amorphous gallium-zinc oxide (2:1 Ga:Zn), O atom (bonded to 3 Ga; 3.63 Å from the defect) at interstitial H (charge +1; as a hydroxyl; nearest metals Ga at 2.4 Å, Ga at 2.5 Å, Zn at 2.5 Å, Ga at 2.6 Å and Ga at 3.4 Å)
functional: LAK on r2SCAN geometries
remark: such values missed their lab check; a learned potential made the glass; includes a lasting rearrangement of the glass
quadrupole coupling C_Q of ¹⁷O: 5.38 MHz

amorphous indium-gallium oxide (1:5 In:Ga), O atom (bonded to 1 In and 2 Ga; 2.83 Å from the defect) at interstitial H (charge -1; as H on metal; nearest metals Ga at 1.5 Å, Ga at 2.7 Å, Ga at 2.9 Å, In at 3.2 Å and Ga at 3.3 Å)
functional: r2SCAN
remark: such values missed their lab check; a learned potential made the glass; usually not the lowest form at this charge; includes a lasting rearrangement of the glass
quadrupole coupling C_Q of ¹⁷O: 5.96 MHz
field-gradient asymmetry η: 0.26

reaction AlCl3* → AlCl2* + Cl* on Al-terminated RuAl(100) precovered with 1.9 chd per nm², 1.61 nm² cell, chd: 1,3-cyclohexadiene
functional: RPBE//rev-vdW-DF2
remark: the saddle has no imaginary mode on a rigid slab
activation barrier from the adsorbed reactant: 0.57 eV
energy of the transition state relative to the gas-phase reactant: -0.83 eV

a 2-atom Bi cluster on Ru(0001), with a full layer of H in fcc hollows, lowest heaped or upright form
functional: r2SCAN+rVV10
shortest Bi-Bi distance within the cluster: 2.85 Å
shortest distance to a surface Ru atom: 2.73 Å
net Bader charge on the cluster: 0.33 e
net Hirshfeld spin moment on the cluster: 1.5 μB
adhesion energy against the free cluster frozen in this shape (positive if bound): 1.26 eV

H loss from SiH3CH3* to give SiH2CH3* and H* on the Si-terminated (111) facet of C54-type TiSi2 already carrying 8.8 Si adatoms per nm², in-plane cell area 1.36 nm²
functional: optB88-vdW//rev-vdW-DF2
remark: the same calculation in rev-vdW-DF2 missed its lab check on clean surfaces' barriers
activation barrier from the adsorbed reactant: 1.00 eV
reverse activation barrier from the separately adsorbed products: 1.52 eV
energy of the transition state relative to the gas-phase reactant: 0.62 eV

Mn on the Si site at the (111) twin boundary in MnP-type NiSi, solute coverage of 0.88 nm⁻²
functional: PBEsol + Landauer transport
remark: the same calculation in r2SCAN missed its lab check on pure metals' clean boundaries; the solute hardly binds there; the solute's site lies off the boundary plane; what a magnetic solute adds depends strongly on the functional; may not be converged
specific resistance of one spin channel alone (spin up): 3.04 fΩ m²
specific resistance of one spin channel alone (spin down): 3.04 fΩ m²

aluminum nitride, Ca replacing Al paired with C replacing N, charge -1, spin 1/2, about C3v symmetry, nucleus: Al with 4 N at 1.87 to 1.89 Å, 4.16 Å from the atom with the most spin, mean of 6 alike
functional: PBEsol on HSE06 geometries
net spin on the atom (in its Voronoi cell): 0.003 electrons

α-cristobalite SiO2(101) with a single-silanol density of 4.9 nm⁻², reaction O-InMe2* + MeOH → O-InMe(OMe)* + CH4 (co-reactant's ligand exchange; following O-H* + InMe3 → O-InMe2* + CH4; the grafted In is bonded to one O and one OH of the surface), in-plane supercell area of 1.63 nm²
functional: rev-vdW-DF2//r2SCAN+rVV10
remark: not checked against measurements
adsorption energy before reaction (negative if bound): -0.83 eV
reaction energy (from the separated reactants to the separated products): -0.92 eV
reaction energy (from the separated reactants to the adsorbed products, before desorption): -1.03 eV
desorption energy of the gaseous product: 0.11 eV